First-principles data

orthorhombic AlGaNbTi [Pmmm, No. 47] / r2SCAN+SOC / mean density of states in a window of roughly ±0.4 eV centred on EF: 0.518 states/eV per atom
MoSi2-type AlAu2 [I4/mmm, No. 139] / HSE03 / mean density of states in a window of roughly ±0.4 eV centred on EF: 0.204 states/eV per atom
hexagonal In3Zn2 [P6_3/mmc, No. 194] / DFT-HSE06 / mean density of states in a window of roughly ±0.4 eV centred on EF: 0.329 states/eV per atom
hexagonal Ag2Mg3Sr [P6/mmm, No. 191], neutral V(Mg) defect, 36-atom cell / DFT-HSE06 / mean density of states in a window of roughly ±0.4 eV centred on EF: 0.449 states/eV per atom
tetragonal Nb3S2 [I4/mmm, No. 139] / rev-vdW-DF2 / mean density of states in a window of roughly ±0.4 eV centred on EF: 0.558 states/eV per atom
Zr6NO2 [Pnnm], neutral O vacancy, 36-atom cell / DFT-r2SCAN / mean density of states in a window of roughly ±0.4 eV centred on EF: 0.544 states/eV per atom
rhombohedral NiRh4Si2 [R-3m, No. 166], neutral Si(Ni) defect, 28-atom cell / HSE12s (remark: doubtful: the cells may be in different spin or electronic states, so their differences needn't come from the stated change) / mean density of states in a window of roughly ±0.4 eV centred on EF: 0.333 states/eV per atom
rhombohedral TiZrHf2N4 [R-3m, No. 166] / DFT-r2SCAN / mean density of states in a window of roughly ±0.4 eV centred on EF: 0.330 states/eV per atom
hexagonal AlCoU [P-62m, No. 189], Si(Al) defect, 1 in 9 / DFT-r2SCAN (remark: doubtful) / mean density of states in a window of roughly ±0.4 eV centred on EF: 0.967 states/eV per atom / spin polarization near the Fermi level: 40.22 % / net spin magnetization integrated over the cell: 14.89 Bohr magnetons / largest on-site spin moment: 1.815 Bohr magnetons
D019 Co3W [P6_3/mmc, No. 194] / MS-PBEl / mean density of states in a window of roughly ±0.4 eV centred on EF: 0.594 states/eV per atom / spin polarization near the Fermi level: 7.57 % / largest on-site spin moment: 0.663 Bohr magnetons
monoclinic MnTi2Se6 [C2/m, No. 12], vanadium substitutional on Ti, 1 in 6 / DFT (LDA) / mean density of states in a window of roughly ±0.4 eV centred on EF: 0.444 states/eV per atom / spin polarization near the Fermi level: 22.28 % / net spin magnetization integrated over the cell: 10.15 Bohr magnetons / largest on-site spin moment: 3.285 Bohr magnetons
tetragonal NiZnYGe2 [I-4m2, No. 119], La(Y) defect, 1 in 5 / r2SCAN+SOC / mean density of states in a window of roughly ±0.4 eV centred on EF: 0.252 states/eV per atom